pristine (111) facet of Rh, ordered monolayer of the phosphonic acid C7H9O3P (R-PO(OH)2 → RPO3H* + ½ H2, R = benzyl), 1-molecule cell, 3.22 molecules/nm² by rev-vdW-DF2 (remark: this kind of calculation missed its lab check) → monolayer thickness (from the uncoated surface's top atom to the molecules', not counting H) 7.2 Å
amorphous In-Zn mixed oxide with a molar In-to-Zn ratio of 1:2, O atom (bonded to 4 In; 2.32 Å from the defect) at interstitial H (charge +1; as a hydroxyl; nearest metals Zn at 2.3 Å, In at 2.5 Å, In at 2.6 Å, In at 2.8 Å and In at 2.9 Å) by r2SCAN meta-GGA (remark: not checked against measurements; a learned potential made the glass; without the cell's charged background, about 0.2 eV higher per unit of positive charge; with the core hole its sign may differ) → initial-state O 1s binding-energy shift (relative to its element's mean in the defect-free film) -0.13 eV, initial-state O 1s binding-energy shift (relative to the same atom without the defect) -0.04 eV
polar Pca2₁ ZrO2 containing Er on 6.25% of cation sites together with compensating O-site vacancies on 1.56% of O sites, Zr30Er2O63 SQS (one configuration), (001) film strained biaxially by -2%, collective polarization reversal with role reversal of polar and spacer layers by DFT-LDA (remark: the same calculation in r2SCAN+rVV10 missed its lab check; real films switch at far lower fields) → intrinsic coercive field from the path's steepest slope (forward) 10.9 MV/cm, intrinsic coercive field from the path's steepest slope (backward) 8.9 MV/cm
CuAlP2S6 monolayer, CuInP2S6 structure type, relaxed from a polar start, dipole up by r2SCAN meta-GGA (remark: not checked against measurements; another form is lower than the polar one) → valence band maximum relative to the vacuum above -5.905 eV, conduction band minimum relative to the vacuum above -3.291 eV
anatase titanium dioxide (I41/amd, No. 141), Fe dopant on a Ti site (FeTi), total spin moment of 4 μB in the 0 charge state and 5 μB in the -1 charge state by DD-r²SCAN (remark: such values missed their lab check) → emission width at 0 K (electron capture at charge 0) 0.62 eV
rhombohedral indium gallium zinc oxide (ZnInGaO4) (R3m, No. 160), B dopant on an In site (BIn), ordered supercell, q = +3, 1 unpaired electron, off-site B, no phonon–carrier scattering, 1×10²⁰ cm⁻³, direction-averaged by r²SCAN + T-matrix and Boltzmann transport (remark: this method missed its lab check on dopants that give free carriers; the defect's scattering is probably a little low; leaves out scattering by the defect's spin or reorientation; the real, disordered material conducts heat much less well) → lattice thermal conductivity at 300 K (with only the defect's force-constant change) 14.5 W/(m K)
amorphous In-Zn mixed oxide with a molar In-to-Zn ratio of 2:1, O atom (of a hydroxyl; neighbours In at 2.25 Å (which has 6 O), In at 2.26 Å (5 O), In at 2.39 Å (6 O); H at 0.988 Å; 0.99 Å from the defect) at interstitial H (charge -1; as a hydroxyl; nearest metals In at 2.6 Å, In at 2.8 Å, In at 2.8 Å, In at 2.8 Å and In at 3.2 Å) by HSE06 ΔSCF on r²SCAN geometries (remark: a learned potential made the glass; it may ionize in a larger cell; metals trap two of the electrons, and in HSE06 such forms are almost never as stable as charge +1; includes a lasting rearrangement of the glass; without the cell's charged background, about 0.2 eV higher per unit of positive charge) → core-level O 1s binding-energy shift (relative to its element's mean in the defect-free film) 0.95 eV
amorphous Ga-Zn mixed oxide with a molar Ga-to-Zn ratio of 1:1, Zn atom (with a share of the trapped electrons; neighbours O at 1.95, 2.07 and 2.10 Å; nearest metal Ga at 2.43 Å; 1.54 Å from the defect) at an O vacancy (charge 0; the missing O was bonded to 1 Ga and 2 Zn; nearest metals Ga at 1.4 Å, Zn at 1.5 Å, Zn at 1.8 Å, Ga at 3.3 Å and Ga at 3.4 Å) by r2SCAN meta-GGA (remark: a learned potential made the glass) → gain of s electrons in the atom's sphere (relative to the same atom without the defect) 0.07
cubic nickel monoaluminide (NiAl) (Pm-3m, No. 221), vacancy-assisted Bi migration, starting from Bi_Ni + V_Ni, lowest-energy pair with Bi moved to the Al site by PBEsol on r²SCAN geometries (remark: the same calculation in r2SCAN missed its lab check; may not be converged with the cell's size; an upper bound) → activation energy of diffusion at a fixed vacancy concentration 1.74 eV
surface-hydroxylated (0001) α-Al2O3 (areal density of bridging OH = 15.3 nm⁻²), Cl atom (in Cl2OV; bonded to V; accepting an H bond from O; Cl-V 2.29 Å) of the adsorbed product of the step O-H* + VOCl3 → O-VOCl2* + HCl, coverage 0.73 × 10¹⁴ cm⁻² by PBEsol ΔSCF on r²SCAN+rVV10 geometries (remark: its lab check passed, but had no case like this; the product may have lower forms) → core-level Cl 2p3/2 binding energy (from the vacuum level of the adsorbate-free surface, calibrated to one measured line) 202.19 eV
mono-H-terminated Ge(111), one H per top-layer Ge, etch step (*Ge)GeCl3 + Cl(g) → *Ge• + GeCl4(g) (Cl• breaking the last Ge-Ge back bond), simulation cell with a 1.25 nm² cross-section parallel to the surface by rev-vdW-DF2//r²SCAN+rVV10 (remark: r2SCAN+rVV10 missed its lab check on barriers; a barrierless path may exist; any barrier to the etchant's arrival is left out; its electronic state is in doubt; semilocal DFT tends to lower or remove radicals' barriers; the saddle covers only a later part of the step; the saddle covers only part of the step) → reverse barrier (from the adsorbed products) 0.14 eV
the reaction Ta(CH3O)4(NH)* → Ta(CH3O)4N* + H* on N-terminated ε-TaN(10-11) by harmonic transition-state theory on optB88-vdW//rev-vdW-DF2 (remark: the same calculation in rev-vdW-DF2 missed its lab check on barriers) → log10 of the forward rate constant in s⁻¹ (200 °C) 4.9, log10 of the forward rate constant in s⁻¹ (300 °C) 6.4, log10 of the forward rate constant in s⁻¹ (400 °C) 7.5, log10 of the backward rate constant in s⁻¹ (300 °C, per site at unit coverages) -2.8